At the DFT-PBEsol level, B5N2P2As (I-4m2) shows a Hill-averaged shear modulus GH of 178.4 GPa, an E_Hill of 414.9 GPa, a single-crystal elastic constant C11 of 446.7 GPa, a single-crystal elastic constant C12 of 47.87 GPa, a single-crystal elastic constant C13 of 106.7 GPa and a single-crystal elastic constant C33 of 431.5 GPa.

According to PET-OMAD-S+D3(BJ) (machine-learned potential), Ca4P2ClBr (P2/m) has a Hill-averaged shear modulus GH of 26.90 GPa, an E_Hill of 66.26 GPa, a Poisson's ratio (Voigt–Reuss–Hill average) of 0.232, a polycrystalline longitudinal elastic wave velocity vl of 5.141 km s⁻¹, a vt (polycrystal) of 3.038 km s⁻¹ and a Debye temperature from elastic constants of 347.2 K.

According to DFT-PBEsol, wurtzite GaAs (P63mc) has a Hill-averaged shear modulus GH of 42.78 GPa, an E_Hill of 106.5 GPa, a single-crystal elastic constant C11 of 132.6 GPa, a single-crystal elastic constant C12 of 45.13 GPa and a single-crystal elastic constant C13 of 29.00 GPa. Experiment gives GaAs (F-43m) a Young's modulus of 119 GPa (single crystal). Experiment gives GaAs (phase not stated) a shear modulus of 46.6 GPa (isotropic average).

At the SevenNet-l3i5+D3(BJ) (machine-learned potential) level, CsRbAs2F8 (C2) shows a Hill-averaged shear modulus GH of 5.48 GPa, an E_Hill of 14.58 GPa, a frequency of the highest optical mode at Γ in the computed cell of 585.7 cm-1, an alloy formation enthalpy from the C2 parent compounds CsAsF4 and RbAsF4 of 0.212 meV atom⁻¹, a Poisson's ratio (Voigt–Reuss–Hill average) of 0.332 and a polycrystalline longitudinal elastic wave velocity vl of 2.470 km s⁻¹.

At the PET-OMAD-S (machine-learned potential) level, Ca2Hg2SiGe (P-6m2) shows a Hill-averaged shear modulus GH of 31.82 GPa, an E_Hill of 79.05 GPa, a single-crystal elastic constant C11 of 132.9 GPa, a single-crystal elastic constant C12 of 45.71 GPa, a single-crystal elastic constant C13 of 29.68 GPa and a single-crystal elastic constant C33 of 48.33 GPa.

At the MACE-MPA-0 (machine-learned potential) level, HgMg3STe3 (P3m1) shows a Hill-averaged shear modulus GH of 13.42 GPa, an E_Hill of 35.90 GPa, a single-crystal elastic constant C11 of 58.69 GPa, a single-crystal elastic constant C12 of 32.57 GPa, a single-crystal elastic constant C13 of 24.04 GPa and a single-crystal elastic constant C33 of 53.82 GPa.

According to PET-OMAD-S (machine-learned potential), A15 Mo3Ge (Pm-3n) has a Hill-averaged shear modulus GH of 121.6 GPa, an E_Hill of 310.9 GPa, a single-crystal elastic constant C11 of 451.5 GPa, a single-crystal elastic constant C12 of 124.6 GPa, a single-crystal elastic constant C44 of 99.62 GPa and a Poisson's ratio (Voigt–Reuss–Hill average) of 0.278.

At the PET-MAD-S 1.6 (machine-learned potential) level, Ta3Ge4Si2 (C222) shows a Hill-averaged shear modulus GH of 124.8 GPa, an E_Hill of 292.2 GPa, a Poisson's ratio (Voigt–Reuss–Hill average) of 0.170, a polycrystalline longitudinal elastic wave velocity vl of 5.420 km s⁻¹, a vt (polycrystal) of 3.417 km s⁻¹ and a Debye temperature from elastic constants of 450.5 K.